Calculated properties

We ran MACE-MPA-0 (machine-learned potential) on CuRh (space group Pmma) and found that its Voigt–Reuss–Hill shear modulus is 61.54 GPa, its Hill-averaged Young's modulus is 164.0 GPa, its isotropic Poisson ratio (VRH) is 0.333, its vL (polycrystal) is 4.843 km s⁻¹, its S-wave velocity of the polycrystalline material is 2.425 km s⁻¹ and its elastic Debye temperature θD is 342.6 K.

We ran SevenNet-l3i5 (machine-learned potential) on WNb (space group Cmmm) and found that its Voigt–Reuss–Hill shear modulus is 51.32 GPa and its Hill-averaged Young's modulus is 143.9 GPa.

We ran EAM (force field) on Fe2Co2PtNi3 (space group Pmm2) and found that its Voigt–Reuss–Hill shear modulus is 56.94 GPa, its Hill-averaged Young's modulus is 154.0 GPa, its isotropic Poisson ratio (VRH) is 0.352, its vL (polycrystal) is 4.773 km s⁻¹, its S-wave velocity of the polycrystalline material is 2.280 km s⁻¹ and its elastic Debye temperature θD is 339.4 K.

We ran r2SCAN+D3(BJ) on PbMg2 (space group Fm-3m) and found that its Voigt–Reuss–Hill shear modulus is 33.13 GPa, its Hill-averaged Young's modulus is 79.68 GPa, its C11 is 82.71 GPa, its C12 is 25.63 GPa and its C44 is 36.59 GPa. Experiment gives PbMg2 (Fm-3m) a shear modulus of 28.3 GPa, a Young's modulus of 68.2 GPa, a C11 of 71.7 GPa, a C12 of 22.1 GPa and a C44 of 30.9 GPa.

When Al4VHgSe8 (space group F-43m) is calculated with PET-OMat-S (machine-learned potential), the Voigt–Reuss–Hill shear modulus is 24.89 GPa, the Hill-averaged Young's modulus is 66.16 GPa, the C11 is 81.82 GPa, the C12 is 55.82 GPa, the C44 is 38.39 GPa and the isotropic Poisson ratio (VRH) is 0.329.

We ran EAM (force field) on CuCo (space group R-3m) and found that its Voigt–Reuss–Hill shear modulus is 61.15 GPa, its Hill-averaged Young's modulus is 160.2 GPa, its C11 is 253.2 GPa, its C12 is 102.8 GPa, its C13 is 74.14 GPa and its C33 is 256.8 GPa.

We ran CHGNet 0.3.0 (machine-learned potential) on B2 IrAl and found that its Voigt–Reuss–Hill shear modulus is 58.64 GPa, its Hill-averaged Young's modulus is 161.8 GPa, its C11 is 281.5 GPa, its C12 is 194.7 GPa, its C44 is 71.73 GPa and its isotropic Poisson ratio (VRH) is 0.379.

When GeSi3C4 (space group P3m1) is calculated with PET-OMat-S+D3(BJ) (machine-learned potential), the Voigt–Reuss–Hill shear modulus is 175.9 GPa, the Hill-averaged Young's modulus is 411.8 GPa, the C11 is 465.7 GPa, the C12 is 104.8 GPa, the C13 is 53.74 GPa and the C33 is 518.4 GPa.

We ran PET-OMat-S (machine-learned potential) on CuPt-ordered GaInSb2 (space group R3m) and found that its Voigt–Reuss–Hill shear modulus is 20.49 GPa, its Hill-averaged Young's modulus is 52.39 GPa, its C11 is 70.99 GPa, its C12 is 26.80 GPa, its C13 is 20.80 GPa and its C33 is 75.75 GPa.

We ran PET-OMat-S+D3(BJ) (machine-learned potential) on Ga2TeSe (space group P-6m2) and found that its Voigt–Reuss–Hill shear modulus is 16.83 GPa, its Hill-averaged Young's modulus is 42.25 GPa, its C11 is 77.53 GPa, its C12 is 22.41 GPa, its C13 is 10.99 GPa and its C33 is 36.67 GPa.

When cubic BaTiO3 (space group Pm-3m) (at 4 GPa, started as Pm-3m) is calculated with rigid-ion Morse (force field), the Voigt–Reuss–Hill shear modulus is 95.12 GPa, the Hill-averaged Young's modulus is 242.9 GPa, the C11 is 255.5 GPa, the C12 is 144.4 GPa and the C44 is 136.4 GPa. In experiments on BaTiO3 (P4mm) at ambient pressure, the shear modulus is 37 GPa (298 K). In experiments on BaTiO3 (cubic, Pm-3m) at ambient pressure, the Young's modulus is 120 GPa (ceramic, above Tc), the C11 is 214 GPa, the C12 is 140 GPa and the C44 is 119 GPa.

We ran PBEsol on YLuTa2O8 (space group P2) and found that its Voigt–Reuss–Hill shear modulus is 73.64 GPa, its Hill-averaged Young's modulus is 190.4 GPa, its isotropic Poisson ratio (VRH) is 0.293, its vL (polycrystal) is 5.337 km s⁻¹, its S-wave velocity of the polycrystalline material is 2.890 km s⁻¹ and its elastic Debye temperature θD is 421.4 K.

When Sr4Te3Se (space group Pm-3m) is calculated with SevenNet-0 (machine-learned potential), the Voigt–Reuss–Hill shear modulus is 18.81 GPa, the Hill-averaged Young's modulus is 47.65 GPa, the C11 is 70.03 GPa, the C12 is 16.03 GPa, the C44 is 14.71 GPa and the isotropic Poisson ratio (VRH) is 0.267.

When Sn2SeTe (space group R-3m) (fixed Pb2SeTe cell) is calculated with PBE, the Voigt–Reuss–Hill shear modulus is 24.05 GPa, the Hill-averaged Young's modulus is 57.53 GPa, the C11 is 61.77 GPa, the C12 is 13.72 GPa, the C13 is 19.78 GPa and the C33 is 54.14 GPa.

We ran PBEsol on SnSi2 (space group P3m1) and found that its Voigt–Reuss–Hill shear modulus is 40.93 GPa, its Hill-averaged Young's modulus is 102.4 GPa, its C11 is 124.6 GPa, its C12 is 41.55 GPa, its C13 is 34.95 GPa and its C33 is 143.9 GPa.

When CuCdMgO3 (space group Cmcm) is calculated with PET-OMat-S (machine-learned potential), the Voigt–Reuss–Hill shear modulus is 35.01 GPa, the Hill-averaged Young's modulus is 94.75 GPa, the isotropic Poisson ratio (VRH) is 0.353, the vL (polycrystal) is 5.329 km s⁻¹, the S-wave velocity of the polycrystalline material is 2.540 km s⁻¹ and the elastic Debye temperature θD is 364.9 K.

We ran PBE+D3 on LaNaS2 (space group R-3m) (under 4.5 GPa pressure) and found that its Voigt–Reuss–Hill shear modulus is 32.48 GPa, its Hill-averaged Young's modulus is 82.85 GPa, its C11 is 120.0 GPa, its C12 is 41.80 GPa and its C13 is 43.56 GPa.

When GeSi7 (space group P-4m2) is calculated with PBE, the Voigt–Reuss–Hill shear modulus is 61.18 GPa, the Hill-averaged Young's modulus is 148.2 GPa, the C11 is 175.4 GPa, the C12 is 27.34 GPa and the C13 is 54.14 GPa.

We ran bond-order (force field) on cubic CdTe (space group F-43m) and found that its Voigt–Reuss–Hill shear modulus is 15.75 GPa, its Hill-averaged Young's modulus is 41.38 GPa, its C11 is 51.97 GPa, its C12 is 29.48 GPa and its C44 is 19.74 GPa. As measured, it has a shear modulus of 14.2 GPa, a Young's modulus of 35.9 GPa (ceramic, 298 K, hot pressed), a C11 of 53.51 GPa (zincblende, 298 K), a C12 of 36.5 GPa (cubic, single crystal, 300 K, ultrasonic or resonance frequency) and a C44 of 19.6 GPa (zincblende, 77 K).

We ran PBE on InCu2ScO4 (space group P-3m1) and found that its Voigt–Reuss–Hill shear modulus is 40.63 GPa, its Hill-averaged Young's modulus is 110.2 GPa, its C11 is 181.3 GPa, its C12 is 67.07 GPa and its C13 is 94.72 GPa.

When W5MoN6 (space group Pmm2) is calculated with PET-OMAD-S (machine-learned potential), the Voigt–Reuss–Hill shear modulus is 115.8 GPa and the Hill-averaged Young's modulus is 313.2 GPa.

We ran MACE-MPA-0 (machine-learned potential) on AlCu2Zr (space group Fm-3m) (fixed ZrCu2Cd cell) and found that its Voigt–Reuss–Hill shear modulus is 50.61 GPa, its Hill-averaged Young's modulus is 128.1 GPa, its C11 is 141.2 GPa, its C12 is 65.87 GPa, its C44 is 61.68 GPa and its isotropic Poisson ratio (VRH) is 0.265.

When ZrW2HfSi4 (space group Pm) is calculated with PET-OMat-S (machine-learned potential), the Voigt–Reuss–Hill shear modulus is 89.50 GPa, the Hill-averaged Young's modulus is 229.8 GPa, the isotropic Poisson ratio (VRH) is 0.284, the vL (polycrystal) is 5.483 km s⁻¹, the S-wave velocity of the polycrystalline material is 3.012 km s⁻¹ and the elastic Debye temperature θD is 398.6 K.

When Ni4PdPtFe2 (space group Pmmm) is calculated with EAM (force field), the Voigt–Reuss–Hill shear modulus is 54.74 GPa, the Hill-averaged Young's modulus is 147.9 GPa, the isotropic Poisson ratio (VRH) is 0.351, the vL (polycrystal) is 4.595 km s⁻¹, the S-wave velocity of the polycrystalline material is 2.201 km s⁻¹ and the elastic Debye temperature θD is 322.7 K.